Calculated properties

C-on-Si substitutional center near the interface of SiO2 with the polar basal planes of 4H-SiC, 2.3 Å deep in a-SiO2 on C-face 4H-SiC (000-1), interface 2, 4 O neighbours by HISS (remark: one site in one model; includes a wider rearrangement of the stack; involves a charge that breaks a bond of the interface's own; not converged with the cell's size; the same calculation in HSE06 missed its lab check) → (0/-2) charge transition level above the VBM of 4H-SiC 3.12 eV
B-for-C substitution at a C dangling bond with three Si back-bonds near the Al2O3/4H-SiC(0001) interface, interface 2 (Al2O3 on the carbon face, (000-1), of 4H-SiC), 1.1 Å into the 4H-SiC by HISS (remark: one site in one model; one charge is only metastable; the same calculation in HSE06 missed its lab check) → (+2/+1) charge transition level above the VBM of 4H-SiC -0.10 eV